Calculated properties

Compound & Symmetry & System & Method & Substitution energy [eV] \\
\hline
tungsten cobalt germanide (WCoGe) & P31m & Ge-site As (9-fold site), substituted fraction x = 1/9 & PBEsol & -0.41 \\